{"compound": "interstitial O near the interface of Al2O3 on cation-terminated In0.5Ga0.5As(001)", "system": "0.7 Å into the In0.5Ga0.5As from interface 2, the lower cation-terminated (001) face of In0.5Ga0.5As against Al2O3, bonded to 1 As + 1 In at charge +2, bonded to 1 Al + 1 Ga + 1 In at charge -2", "method": "HISS", "remark": "one site in one model; shallow levels aren't counted; includes a wider rearrangement of the stack; the defect moves or rebonds away from this site; a charge may be bound only by the small cell; its depth differs with its charge", "stable charge with the Fermi level at the VBM of In0.5Ga0.5As [e]": 0.00, "stable charge with the Fermi level at the CBM of In0.5Ga0.5As [e]": -2}
{"compound": "V_P-H complex near the interface of coherently strained In₀.₅Ga₀.₅As on InP(001)", "system": "at a depth of 2.3 Å in the InP from interface 1", "method": "r²SCAN", "remark": "one site in one model; shallow levels aren't counted", "stable charge with the Fermi level at the VBM of In0.5Ga0.5As [e]": 2, "stable charge with the Fermi level at the CBM of In0.5Ga0.5As [e]": 0.00}